Computed values

At the DFT-r2SCAN level, K2Al2Sb2O7 (space group P-3m1) shows a D_calc of 3.64 g cm⁻³, a signed distance to the hull of all other phases (positive above) of -44 meV/atom and an atomisation energy per atom of 4.94 eV atom⁻¹.